crystal  space group  case  method  remark  result
Ta2Ni3Ir  R-3m  on the lattice of Ta2CoNi3  hybrid DFT (HSE06)  -  electronic DOS in a window of about ±0.2 eV centered on the Fermi energy 0.710 states/eV per atom
InMnSn  P4/nmm  -  hybrid DFT (HSE06)  -  electronic DOS in a window of about ±0.2 eV centered on the Fermi energy 0.298 states/eV per atom; maximum site-projected spin moment 4.411 μ_B
Ag$_2$La$_2$ON$_3$  No. 6  -  hybrid DFT (HSE06)  -  electronic DOS in a window of about ±0.2 eV centered on the Fermi energy 0.116 states/eV per atom; G$_{VRH}$ 45.49 GPa; VRH-averaged elastic modulus E 116.5 GPa; VRH Poisson's ratio 0.280; v$_L$ (polycrystal) 4.465 km s⁻¹; polycrystalline shear wave velocity 2.469 km s⁻¹
FeCoAl2  Fm-3m  -  BEEF-vdW  -  electronic DOS in a window of about ±0.2 eV centered on the Fermi energy 0.900 states/eV per atom; average Fermi velocity 2.964 10⁵ m/s
Hf$_2$O (hafnium oxide)  No. 164  with the lattice vectors of Ti$_2$O  DFT (r2SCAN)  -  electronic DOS in a window of about ±0.2 eV centered on the Fermi energy 0.182 states/eV per atom; average Fermi velocity 7.530 10⁵ m/s; direction-averaged Drude plasma frequency 4.949 eV; intraband plasma frequency ω$_p$ (E ∥ ab) 4.211 eV; Drude plasma energy ħω_p along the c axis 6.166 eV; ρ × λ (directional average) 16.20 10⁻¹⁶ Ω m²
Pd$_2$CuAs (palladium copper arsenide)  No. 225  -  r²SCAN-L  -  electronic DOS in a window of about ±0.2 eV centered on the Fermi energy 0.417 states/eV per atom; average Fermi velocity 6.418 10⁵ m/s
Mg-Sc-Ru compound MgSc$_2$Ru  No. 123  -  DFT (LDA)  -  electronic DOS in a window of about ±0.2 eV centered on the Fermi energy 0.569 states/eV per atom; average Fermi velocity 3.309 10⁵ m/s
Ru-Rh-Co compound Ru$_2$RhCo  No. 10  -  optB86b-vdW  doubtful: the average over energy may be far from the value at the Fermi level itself, and can even change the other way  electronic DOS in a window of about ±0.2 eV centered on the Fermi energy 1.217 states/eV per atom
ScLa  P-3m1  -  LDA (VWN)  -  electronic DOS in a window of about ±0.2 eV centered on the Fermi energy 1.744 states/eV per atom; average Fermi velocity 1.882 10⁵ m/s
Y-Au compound YAu$_2$  No. 139  with the lattice vectors of HfAu$_2$  rev-vdW-DF2  -  electronic DOS in a window of about ±0.2 eV centered on the Fermi energy 0.327 states/eV per atom; average Fermi velocity 6.970 10⁵ m/s
SrN$_2$ (strontium nitride)  No. 139  -  r²SCAN+D3(BJ)  -  electronic DOS in a window of about ±0.2 eV centered on the Fermi energy 0.490 states/eV per atom; average Fermi velocity 5.311 10⁵ m/s; direction-averaged Drude plasma frequency 5.144 eV; intraband plasma frequency ω$_p$ (E ∥ ab) 4.289 eV; Drude plasma energy ħω_p along the c axis 6.527 eV; ρ × λ (directional average) 10.98 10⁻¹⁶ Ω m²
MgScTiCSn  Pmmm  +0.75% uniaxial strain along [010]  SOGGA  -  electronic DOS in a window of about ±0.2 eV centered on the Fermi energy 0.580 states/eV per atom; energy relative to the unstrained structure 0.523 meV atom⁻¹; stress along the uniaxial loading direction (positive for tension) 1.389 GPa
Zr2Ir  I4/mmm  -  DFT (LDA)  -  electronic DOS in a window of about ±0.2 eV centered on the Fermi energy 0.724 states/eV per atom; average Fermi velocity 3.884 10⁵ m/s
Hf$_2$GaC (hafnium gallium carbide)  No. 166  -1.5% strain applied along the [11$\bar{2}$0] axis  HISS  -  electronic DOS in a window of about ±0.2 eV centered on the Fermi energy 0.217 states/eV per atom; average Fermi velocity 6.903 10⁵ m/s; energy relative to the unstrained structure 3.251 meV atom⁻¹; stress along the uniaxial loading direction (positive for tension) -4.315 GPa
Mg-Au compound Mg$_5$Au$_3$  No. 65  -  DFT (LDA)  -  electronic DOS in a window of about ±0.2 eV centered on the Fermi energy 0.283 states/eV per atom
WC-type RuB  -  -  SCAN  -  electronic DOS in a window of about ±0.2 eV centered on the Fermi energy 0.243 states/eV per atom; average Fermi velocity 7.320 10⁵ m/s
Ba-Cu-Sn compound BaCuSn  No. 187  -  DFT (r2SCAN)  -  electronic DOS in a window of about ±0.2 eV centered on the Fermi energy 0.740 states/eV per atom; average Fermi velocity 4.079 10⁵ m/s; direction-averaged Drude plasma frequency 4.139 eV; intraband plasma frequency ω$_p$ (E ∥ ab) 4.975 eV; Drude plasma energy ħω_p along the c axis 1.380 eV; ρ × λ (directional average) 18.71 10⁻¹⁶ Ω m²
Mg$_6$ZnSi (magnesium zinc silicide)  No. 200  -  hybrid DFT (HSE06)  doubtful  electronic DOS in a window of about ±0.2 eV centered on the Fermi energy 0.203 states/eV per atom
Er-Au-Cu compound ErAuCu$_4$  No. 216  +2.4% equibiaxial strain in (001), other strain components zero  rMS-RPBEl  -  electronic DOS in a window of about ±0.2 eV centered on the Fermi energy 1.055 states/eV per atom; spin polarisation near the Fermi level -43.37 %; maximum site-projected spin moment 2.716 μ_B
Mo-Pt-Al compound Mo$_6$PtAl  No. 200  -  HSE03  -  electronic DOS in a window of about ±0.2 eV centered on the Fermi energy 0.396 states/eV per atom
Ba-Rh compound Ba$_2$Rh  No. 225  -  WC+SOC  -  electronic DOS in a window of about ±0.2 eV centered on the Fermi energy 0.793 states/eV per atom; average Fermi velocity 4.031 10⁵ m/s
W-Ru-Pt compound WRu$_2$Pt  No. 123  -  DFT-PBEsol  -  electronic DOS in a window of about ±0.2 eV centered on the Fermi energy 0.482 states/eV per atom; average Fermi velocity 5.415 10⁵ m/s; G$_{VRH}$ 210.4 GPa; VRH-averaged elastic modulus E 523.3 GPa; C11 563.0 GPa; C12 205.1 GPa
V-Mo-Al compound V$_4$MoAl  No. 123  under 4 GPa pressure  mTASK  -  electronic DOS in a window of about ±0.2 eV centered on the Fermi energy 0.699 states/eV per atom
Y-Ni-Cu compound YNi$_4$Cu  No. 216  -  hybrid DFT (HSE06)  -  electronic DOS in a window of about ±0.2 eV centered on the Fermi energy 0.452 states/eV per atom
B$_3$AlAsSb$_3$  No. 160  -  TM  -  electronic DOS in a window of about ±0.2 eV centered on the Fermi energy 0.213 states/eV per atom
Mo-Co compound MoCo$_2$  No. 71  +3% equibiaxial strain in (001), other strain components zero  DFT-PBEsol  -  electronic DOS in a window of about ±0.2 eV centered on the Fermi energy 1.358 states/eV per atom; average Fermi velocity 2.671 10⁵ m/s; spin polarisation near the Fermi level -41.10 %; maximum site-projected spin moment 0.759 μ_B; energy relative to the unstrained structure 37.34 meV atom⁻¹; average in-plane stress (σ$_{xx}$ + σ$_{yy}$)/2 (tensile > 0) 15.63 GPa
InB3P4  Cm  -  r²SCAN+rVV10  -  electronic DOS in a window of about ±0.2 eV centered on the Fermi energy 0.036 states/eV per atom
V-Cu compound V$_3$Cu$_2$  No. 139  -  hybrid DFT (HSE06)  -  electronic DOS in a window of about ±0.2 eV centered on the Fermi energy 0.510 states/eV per atom
Mo-Ir-Cu compound MoIr$_2$Cu  No. 123  -  r²SCAN+rVV10  -  electronic DOS in a window of about ±0.2 eV centered on the Fermi energy 0.833 states/eV per atom; average Fermi velocity 5.209 10⁵ m/s
Ni-Al compound Ni$_2$Al$_3$  No. 139  -  rev-vdW-DF2  -  electronic DOS in a window of about ±0.2 eV centered on the Fermi energy 0.273 states/eV per atom
Nb-Ir-Pt compound Nb$_2$IrPt$_5$  No. 139  -2% strain applied along the [100] axis  hybrid DFT (HSE06)  -  electronic DOS in a window of about ±0.2 eV centered on the Fermi energy 0.682 states/eV per atom; energy relative to the unstrained structure 6.710 meV atom⁻¹; stress along the uniaxial loading direction (positive for tension) -7.570 GPa
SnPbSi$_2$Te$_6$  No. 149  -  HLE17  -  electronic DOS in a window of about ±0.2 eV centered on the Fermi energy 0.324 states/eV per atom